Computed values

[r2SCAN meta-GGA] CaScHfIr2 (space group I-4m2), 193Ir Mössbauer spectrum: Mössbauer quadrupole splitting of iridium = -4.02 mm/s, electric field gradient (EFG) Vzz at iridium nuclei = -26.0 ×10²¹ V/m², electric field gradient asymmetry η at the iridium nucleus = 0.06
[r2SCAN meta-GGA] orthorhombic PtNi2Hf (space group Cmcm, orthorhombic): electric field gradient (EFG) Vzz at platinum nuclei = 16.3 ×10²¹ V/m², electric field gradient asymmetry η at the platinum nucleus = 0.63
[r²SCAN+rVV10] monoclinic Nb2AuSe6 (space group C2/m, monoclinic), 197Au Mössbauer spectroscopy: Mössbauer quadrupole splitting of gold = 1.55 mm/s, electric field gradient (EFG) Vzz at gold nuclei = 14.5 ×10²¹ V/m², electric field gradient asymmetry η at the gold nucleus = 0.22
[r²SCAN with spin–orbit coupling] MnFe2 (space group Cmcm): MAE/V = 0.024 MJ/m³, magnetocrystalline anisotropy (MCA) = 0.0020 meV per magnetic atom
[r²SCAN with spin–orbit coupling] monoclinic CuRh3V2 (space group P2/m, monoclinic): vanadium orbital moment m_orb for the [1 0 −0.11] spin direction = 0.006 Bohr magnetons, V orbital magnetic moment (spin quantization axis along b) = -0.001 Bohr magnetons
[r²SCAN+U] triclinic IrCoCuO6 (space group P-1, triclinic): electric field gradient (EFG) Vzz at iridium nuclei = 12.4 ×10²¹ V/m², electric field gradient asymmetry η at the iridium nucleus = 0.39
[HSE06 with spin–orbit coupling] Ga2S3 (space group R-3m), holes: thermoelectric power at room temperature and a carrier density of 1e+18 cm⁻³ = 668 uV/K, thermoelectric power at room temperature and a carrier density of 1e+19 cm⁻³ = 470 uV/K, thermoelectric power at room temperature and a carrier density of 1e+20 cm⁻³ = 273 uV/K, thermoelectric power at room temperature and a carrier density of 1e+21 cm⁻³ = 102 uV/K
[r²SCAN shifted to the HSE06 gap] RbSr2IrO5 (space group Immm): 589 nm absorption coefficient due to k-conserving transitions = 25 per μm
[r²SCAN with HSE06 band edges] baddeleyite-type HfO2, K at an interstitial site (remark: further charges may be stable): (+1/0) thermodynamic transition level above the valence band edge = 4.92 eV, (+1/0) thermodynamic transition level below the conduction band edge = 0.77 eV
[r2SCAN meta-GGA] Mg3PdAu2 (space group P4/mmm), 197Au Mössbauer spectrum: Mössbauer quadrupole splitting of gold = -0.07 mm/s, electric field gradient (EFG) Vzz at gold nuclei = -0.69 ×10²¹ V/m², electric field gradient asymmetry η at the gold nucleus = 0.00
[r2SCAN meta-GGA] amorphous Fe62B21Si10Mo7 (remark: a learned potential made the glass; the density missed its lab check): mean coordination by solid-angle shells = 11.965, mean bond length by solid-angle shells = 2.481 Å
[r²SCAN with spin–orbit coupling] orthorhombic AlFeMnB2 (space group Amm2, orthorhombic): MAE/V = 0.017 MJ/m³
[r²SCAN with HSE06 band edges] AlTaO4 (space group C2/m), W on Ta's site, in the growth that favours it most: formation energy with the Fermi level at midgap = -0.38 eV
[r²SCAN+rVV10 shifted to the HSE06 gap] C10H12N4O2SZn (space group P-1): Abbe number Vd = 7.2
[r²SCAN+U] tetragonal HgCuBa2TlO5 (space group I4mm, tetragonal): electric field gradient (EFG) Vzz at mercury nuclei = -75.3 ×10²¹ V/m², electric field gradient asymmetry η at the mercury nucleus = 0.00, Hg quadrupolar coupling magnitude = 705 MHz, highest-frequency Hg NQR line = 353 MHz
[r²SCAN+rVV10 with HSE06 band edges] SiB3(010)/ZnSb(010) heterointerface (remark: this method missed its lab check): conduction-band offset (SiB3 minus ZnSb) = 0.59 eV
[r2SCAN meta-GGA] tetragonal RuCr4Nb5 (space group P4/mmm, tetragonal): Curie–Weiss temperature = 474 K, width of the magnon spectrum = 587 meV
[r2SCAN meta-GGA] monoclinic Mg2Si5N8 (space group Cc, monoclinic): RI for light linearly polarised in the direction θ = 10° (from z), φ = 0° (from x) = 1.986, RI for light linearly polarised in the direction θ = 80° (from z), φ = 180° (from x) = 1.995
[r2SCAN meta-GGA] orthorhombic SnIrLa2 (space group Cmcm, orthorhombic), 193Ir Mössbauer spectroscopy: Mössbauer quadrupole splitting of iridium = -8.65 mm/s, electric field gradient (EFG) Vzz at iridium nuclei = -56.1 ×10²¹ V/m², electric field gradient asymmetry η at the iridium nucleus = 0.07
[r²SCAN with spin–orbit coupling] tetragonal CrTa2Ti (space group P4/mmm, tetragonal): MAE/V = -1.52 MJ/m³, magnetocrystalline anisotropy (MCA) = -0.61 meV per magnetic atom
[r2SCAN meta-GGA] orthorhombic BaRbPO4 (space group Pnma, orthorhombic), at 300 K: percent 4-phonon contribution to τ⁻¹ of heat-carrying phonons = 8, coherence contribution to lattice thermal conductivity in percent = 17
[r²SCAN with HSE06 band edges] tetragonal ErPO4 (space group I4_1/amd, tetragonal), Zr-on-Er substitution: number of unpaired electrons outside 4f shells in charge state -1 = 2
[r2SCAN meta-GGA] orthorhombic PtRh5Ti2 (space group Pbam, orthorhombic): electric field gradient (EFG) Vzz at platinum nuclei = -7.21 ×10²¹ V/m², electric field gradient asymmetry η at the platinum nucleus = 0.27
[r2SCAN meta-GGA] monoclinic ZnAu2Ca8 (space group Cm, monoclinic): electric field gradient (EFG) Vzz at gold nuclei = -7.48 ×10²¹ V/m², electric field gradient asymmetry η at the gold nucleus = 0.73, Au quadrupolar coupling magnitude = 99.0 MHz, highest-frequency Au NQR line = 53.7 MHz